First-principles data

a free-standing (100) film of 6 cation layers cut from antipolar orthorhombic (Pbca) HfO2, indexed on a 10.0 × 5.2 × 5.0 Å cell, at -3% biaxial strain, bare by r2SCAN+rVV10 (remark: not checked against measurements; it may have no barrier to the lower form; only metastable) => average Bader charge on the cations of cation plane 1, counting from the surface of higher vacuum energy 2.58 e, average Bader charge on the cations of cation plane 2, counting from the surface of higher vacuum energy 2.64 e, average Bader charge on the cations of cation plane 3, counting from the surface of higher vacuum energy 2.64 e, average Bader charge on the cations of cation plane 4, counting from the surface of higher vacuum energy 2.65 e, average Bader charge on the cations of cation plane 5, counting from the surface of higher vacuum energy 2.64 e, average Bader charge on the cations of cation plane 6, counting from the surface of higher vacuum energy 2.58 e
hydrogen-terminated germanium (111) with one Ge-H bond per top-layer atom, etch step (*Ge)SiF3 + H2O(g) → *GeH + SiF3(OH)(g) (H2O breaking the last Si-Ge back bond), cell area 1.25 nm² by HSE06-D3(BJ)//r2SCAN+rVV10 (remark: r2SCAN+rVV10 missed its lab check on barriers) => energy barrier from the adsorbed reactants to the transition state 1.46 eV, energy of the transition state with respect to the infinitely separated reactants 1.29 eV, activation energy of the reverse reaction starting from the adsorbed products 2.14 eV, effective activation energy Ea,eff (largest rise from any state to any subsequent state, desorption included) 1.46 eV
H-capped Si0.5Ge0.5(100)-(2×1) surface (one H per dimer atom) in which 4.9 H per nm² have been exchanged for Cl, recoil ejection of GeCl from the surface, one trajectory at a recoil energy of 7.038 eV, collective outward-normal kick to GeCl, 2 Ge-Ge and 1 Ge-Si surface bonds, Ge 2.06 Å below the highest atom, 1.22 nm² cell, 0 K by r2SCAN molecular dynamics => Ek of GeCl normal to the surface (t = 176.79 fs) 0.62 eV, Ek of GeCl normal to the surface (t = 227.39 fs) 0.43 eV
amorphous SiO2 surface at a coverage of 4.1 Si-CH3 groups per nm², O atom (in C12H28HfO4; bonded to C and Hf; one of 3 alike) of reacted Hf(OiPr)4 (split into C9H21HfO3 (on O) and C3H7O (on Si)), areal coverage of 0.34 per square nanometer by r2SCAN ΔSCF on r2SCAN+rVV10 geometries (remark: its lab check passed, but had no case like this; one small patch, and a learned potential made the glass; other products may be lower) => O 1s core ionization energy (relative to the vacuum level of the surface with no adsorbate, calibrated using one experimental peak) 536.07 eV, O 1s core-level shift with respect to the substrate line -1.27 eV, initial-state O 1s chemical shift referenced to the substrate signal -0.75 eV, O 1s core-level shift from the substrate line (final-state part only) -0.52 eV
Si-Si bond cleavage in SiH(SiH3)2-SiH3 (a cluster model of silicon) by OH⁻ in aqueous solution, no further explicit waters, etchant at 1 mol/L, associative path by DLPNO-CCSD(T)/CBS//B3LYP-D4 plus ωB97M-V/SMD solvation (remark: this method missed its lab check; with so few waters the separated reactants lie too high, so the etchant seems too reactive) => Gibbs energy ΔG of the post-reactive complex relative to the reactants at infinite separation (25 °C) -77.2 kJ mol⁻¹
alpha-quartz GeO2 (P3121), N on O's site next to P on Ge's site, charge 0, atom: P with 1 N at 1.54 Å and 3 O at 1.58 to 1.59 Å, part of the defect by r2SCAN ΔSCF (remark: such values missed their lab check, which had only other elements) => P 2p XPS chemical shift vs. P on the Ge site (q = +1) -2.06 eV, initial-state term of ΔEB(P 2p) (reference: P on the Ge site, defect charge +1) -1.84 eV, P 2p XPS shift due to final-state effects (referenced to phosphorus substituting for germanium in the +1 charge state) -0.22 eV
first transition state in the aqueous cleavage of the Si-O bond of Si(OH)2-O in the ring Si(OH)2O(SiH2O)2 (a cluster model of strained SiO2) by OH⁻ with N(CH3)4⁺, 3 further explicit waters, etchant at 1 mol/L, its parts already together, associative path; at this point: Si-O forms and 2 H transfers by ωB97M-V/SMD//B3LYP-D4 => Wiberg bond index (WBI) for the Si-O bond to the departing group 0.64, IAO charge on the central Si atom 1.86 e, IAO charge on the leaving O -1.01 e, WBI of the forming Si–O bond 0.30
aluminum arsenide AlAs, O(As)–C(As) pair, charge 0, Cs symmetry, local vibrational mode: the 8th highest of 12 found about its light atoms, in a phonon gap by DFT-r2SCAN (remark: further local modes may be missing) => mode kinetic energy fraction on Al at 1.95 Å from the defect's C 0.19, mode kinetic energy fraction on Al at 2.05 Å from the defect's C 0.11, fractional contribution of the defect's oxygen atom to the kinetic energy of the mode 0.09, fractional contribution of the defect's carbon atom to the kinetic energy of the mode 0.09, KE(Al)/KE(mode) for Al at 2.04 Å from defect C (higher ratio of 2 such atoms) 0.08, proportion of the vibrational mode's kinetic energy carried by an Al neighbour 2.04 Å away from the C of the defect (lesser share of 2 such neighbours) 0.08
Mo (No. 229), Sc_Mo at a ⟨100⟩-type edge dislocation, ⟨100⟩(011) slip system, dislocation line along ⟨011⟩, one defect every 8.9 Å along the dislocation by DFT-PBEsol => shortest bond length of Sc at the dislocation core 2.57 Å, Loewdin partial charge of the scandium atom at the dislocation core 0.32 e, distance from the dislocation core center to the most stable site 1.3 Å, percentage excess in Voronoi volume at its preferred site in the pristine core 23.7 %
non-crystalline GaF3, ligand transfer F* + SiCl2(CH3)2 → Cl* + SiFCl(CH3)2, which hands Cl to a top Ga atom (originally bonded to 5 F), 1.39 nm² supercell by ωB97M-V//r2SCAN+rVV10 (remark: r2SCAN+rVV10 missed its lab check on barriers; one site of one small amorphous model) => intrinsic activation energy (relative to the adsorbed reactant) 0.30 eV, ETS − E_separated reactants -0.31 eV, activation energy of the reverse reaction, measured from the adsorbed products 0.96 eV
CH2CC* → CHCC* + H* step on Al-terminated D0₂₃-ZrAl3(110) by harmonic transition-state theory on rev-vdW-DF2 (remark: this method missed its lab check on barriers) => log10 kf(200 °C) in s⁻¹ 1.0, log10 kf(300 °C) in s⁻¹ 3.1, log10 kf(400 °C) in s⁻¹ 4.7
amorphous GaZnO_x (Ga/Zn = 1/1), Ga atom (with a share of the trapped electrons; neighbours O at 1.94, 1.95, 2.03 and 2.05 Å; nearest metal Ga at 2.47 Å; 2.64 Å from the defect) at interstitial H (charge -1; as a hydroxyl; nearest metals Zn at 2.4 Å, Zn at 2.5 Å, Ga at 2.6 Å, Zn at 2.7 Å and Ga at 2.9 Å) by HSE06 on r2SCAN geometries (remark: such values missed their lab check; a learned potential made the glass; metals trap two of the electrons) => C_Q(⁷¹Ga) -28.4 MHz, asymmetry parameter of the nuclear quadrupole interaction 0.62
interstitial Pt in amorphous MoN, geometry-optimized from the largest cavities, site average by RPBE on r2SCAN geometries (remark: the same calculation in r2SCAN missed its lab check; a learned potential made the glass; an estimate, as the glass settled further at some sites; other atoms move most in some hops; single hops understate the barrier to diffusion) => solution energy at the saddle point of the lowest-barrier hop, relative to bulk Pt 2.39 eV
amorphous InGaO_x (In/Ga = 2/1), Ga atom (bonded to 5 O at 1.88 to 2.05 Å), pristine, quenched model 7 by r2SCAN with semicore states (remark: such values missed their lab check; a learned potential made the glass) => C_Q(⁷¹Ga) -15.3 MHz
the product complex of the gas-phase ligand exchange SiBr4 + AlI3 → SiBr3I + AlBrI2, singlet by ωB97M-V//ωB97X-D3(BJ) (remark: not checked against measurements) => enthalpy minus the summed enthalpies of the isolated reactants, all at 298 K -29.6 kJ mol⁻¹
tetragonal SrTiO3 (I4/mcm), vacancy of Ti, net spin 1 μB at charge -1 and 0 μB at charge -2, in a metastable form at charge -1 by DFT-HSE06 (remark: one charge is never the lowest (negative U); depends on the cell's size; may include a distortion of the host itself) => ΔQ (-1/-2) 3.33 amu^½ Å, ΔR_max between charge states -1 and -2 0.28 Å
HfO2, tetragonal, S.G. P42/nmc, cation sites 6.25% Ca and 12.5% Ta, 0 GPa, Hf26Ta4Ca2O64 quasirandom supercell, single configuration by DFT-r2SCAN (remark: not checked against measurements; the tetragonal cell is distorted, and is tetragonal only on average) => shortest cell edge in the pseudocubic setting 5.067 Å, median of the three pseudocubic lattice parameters 5.091 Å, longest pseudocubic axis 5.300 Å
zinc-blende GaAs (F-43m), Pt on Ga's site, charge -2, spin 1/2, about Cs symmetry, nucleus: Ga with 4 As at 2.44 to 2.48 Å, 4.02 Å from the atom with the most spin, mean of 2 alike by DD-PBE0 on HSE06 geometries => spin-up minus spin-down electron count in the atom's Voronoi cell 0.020 electrons
gallium nitride GaN, Mg(Ga)–F(N) pair, charge 0, spin 1/2, about C1 symmetry, nucleus: N with 4 Ga at 1.93 to 1.95 Å, 1.95 Å from the atom with the most spin by DFT-HSE06 (remark: this charge is never the stable one) => isotropic ¹⁴N hfcc 33.9 MHz, ¹⁴N anisotropic hyperfine constant b (A∥ = a + 2b) 3.54 MHz, quadrupolar coupling constant CQ for nitrogen-14 -0.09 MHz, spin-up minus spin-down electron count in the atom's Voronoi cell 0.079 electrons, spin-up minus spin-down s occupation in the atom's PAW sphere 0.011 electrons, Np↑ − Np↓ in the atom's PAW sphere 0.046 electrons
interstitial F atom in the subsurface layers of the Co/Si-terminated CoSi(100) slab, 1.3 F nm⁻², minimum-energy site for 2.15 Å ≤ depth ≤ 4.3 Å by rev-vdW-DF2 (remark: this method missed its lab check on pure metals; the clean slab may be magnetic) => reaction energy for HF(g) → F(absorbed) + ½ H2(g) (negative if exothermic) 4.43 eV
rearranged clean β-Si3N4(0001) + 6.0 adsorbed HF per nm², 1.50 nm² supercell by r2SCAN+rVV10 (remark: a rebuilt layer, which a real surface needn't reach; from a provisional projection) => pre-modification mean ICOHP of the back bonds to N that survive, at surface Si that becomes bonded to 1 added F -8.46 eV, mean ICOHP per intact Si–N back bond in the modified surface, surface Si carrying 1 added F -8.39 eV
the reaction 10 HfCp2Cl2(g) + 2 Si2Cl6(g) + 57/2 H2(g) → Hf5Si4(s) + 5 HfCl4(g) + 85/2 C2H2(g) + 15 CH4(g) + 12 HCl(g) by r2SCAN+rVV10//rev-vdW-DF2 (remark: this method missed its lab check, putting depositions too far uphill) => electronic reaction energy ΔEr 102.59 eV, reaction free energy at 200 °C with each gas at 1 bar 70.91 eV, reaction free energy at 300 °C with each gas at 1 bar 64.51 eV, reaction free energy at 400 °C with each gas at 1 bar 58.15 eV
amorphous InGaZnO4 surface with 6.9 OH groups per nm², band of the O-H stretch of hydrogen-bonded OH bonded to Mo (one mode per cell) at the reacting site after the step O-MoO2Cl* + H2O → O-MoO2(OH)* + HCl (earlier: MoO2Cl2 binds at O-H and loses Cl as HCl), 1.2 nm² surface cell by DFT-PBEsol (remark: one small patch, and a learned potential made the glass; the product may have lower forms) => bond length averaged over the stretching bonds 1.173 Å
initially bare TiN(100), after adding 8.4 Cl per nm², one impact of a neutral 25 eV Ar atom, normally incident, aimed 1.36 Å from Cl at height 2.2 Å and 1.01 Å from N at depth 0.3 Å, substrate temperature 0 K, depths relative to the highest substrate atom, negative above it by r2SCAN molecular dynamics (remark: one trajectory, not a mean) => depth of the impinging particle after 192.8 fs of simulation time -4.70 Å
aluminum nitride AlN, N(i)–Si(Al) pair, charge +1, spin 1/2, about Cs symmetry, nucleus: N with 1 N at 1.35 Å and 3 Al at 1.88 to 1.96 Å, 1.35 Å from the atom with the most spin by DFT-HSE06 => Np↑ − Np↓ in the atom's PAW sphere 0.220 electrons
amorphous In-Ga oxide (In:Ga = 1:5), O atom (bonded to 3 Ga; to 1 In and 2 Ga without the defect; 2.00 Å from the defect) at an O vacancy with one H 3.0 Å away (charge -1; as H on metal; the missing O was bonded to 3 Ga; the metals nearest to the vacant site are Ga at 1.4 Å, Ga at 1.7 Å, Ga at 2.2 Å, Ga at 3.5 Å and Ga at 3.5 Å) by HSE06 on r2SCAN geometries (remark: such values missed their lab check; a learned potential made the glass; metals trap two of the electrons, and in HSE06 such forms are almost never as stable as charge +1; includes a lasting rearrangement of the glass; the sign means little, as η is near 1) => ¹⁷O QCC (C_Q) 4.51 MHz
silicon-rich amorphous SiN:H containing 13 at.% hydrogen (modeled as Si52N56H16), reaction Si-H + NH3 → Si-NH2 + H2 of one molecule with one Si-H bond, at one 1.49 Å Si–H bond selected for a low transition-state energy, attacked Si coordinated by 2 H and 2 N, leaving H by 1 Si by transition-state theory on r2SCAN+rVV10 (remark: not checked against measurements; the glass is a bond-switching model; other bonds change too; no tunnelling or back reaction) => log10 of the pre-exponential factor in s⁻¹ at 900 °C, including the zero-point contribution 12.2
LiNbO3-type TaLiO3, point defect Ni(Ta) by DFT-HSE06 (remark: a charge may not be stable; this method missed its lab check on levels) => PL FWHM (300 K, electron capture, initial charge -2) 0.80 eV
hydrogen interstitial (H_i) in the vicinity of the SiO2–4H-SiC(11-20) interface, 4H-SiC side of interface 1, 6.8 Å deep, C_1Si_1 in the +1 state, Si_4 in the -1 state by DFT-HSE06 (remark: one site in one model) => total spin moment in charge state +1 0.00 Bohr magnetons, shortest bond length of the H atom, to C, charge state +1 1.109 Å, intrinsic atomic orbital charge, H atom, q = +1 0.26 e
a single Mg adatom on bare InP(110) by r2SCAN+rVV10 (remark: this method missed its lab check on metal adatoms; one such structure, met by chance) => adsorption energy from the free atom, once it has entered or rearranged the surface -2.419 eV
amorphous GaZnO_x (Ga/Zn = 5/1), H atom (neighbours Ga at 1.60 Å (which has 4 O); nearest O at 2.42 and 2.57 Å; H at 1.53 Å) at two interstitial H from a split H2 (charge 0; as one H on metal and a hydroxyl; the metals nearest to either H are Ga at 1.6 Å, Ga at 2.4 Å, Ga at 2.5 Å, Zn at 2.8 Å and Ga at 3.0 Å) by LAK on r2SCAN geometries (remark: such values missed their lab check, which had only other elements; a learned potential made the glass) => nuclear quadrupole coupling constant C_Q of ²H 0.068 MHz, asymmetry parameter of the nuclear quadrupole interaction 0.13
Co (Fm-3m), Ti-O pair (Ti on Co's site and interstitial O), 108-site supercell, 3.08 Å apart, sharing 3 host neighbours, O beside 6 Co, antiparallel moments by RPBE on rescaled r2SCAN geometries (remark: not checked against measurements) => Eb (positive if bound) -0.028 eV